Compound & Space group & Case & Functional & Calculated band gap [eV] \\
\hline
CdPb$_{4}$S$_{4}$Se & R3m & - & HSE06 hybrid DFT & 1.01 \\
pyrochlore-type indium disilicate & - & at 10 GPa & HSE06 hybrid DFT & 4.10 \\
C2H4N2Se2 & P21/c & at 1 GPa & DD-r2SCANH & 3.44 \\
Gd2Mn2O7 & C2/m & - & r2SCAN meta-GGA & 0.00 \\